Calculated properties

A surface Ti atom (bonded to 5 N, and to C of the adsorbate; level with the adsorbate-free surface's top heavy atom) beside intact adsorbed 1,3-dimethylimidazol-2-ylidene on TiN(100) (clean surface) (0.86 nm⁻² coverage) was studied in RPBE ΔSCF on r2SCAN+rVV10 geometries (remark: its lab check passed, but had no case like this; the hole is probably overscreened in this small cell), where its core-level Ti 2p3/2 binding-energy shift (relative to the substrate's own line) equals 0.13 eV.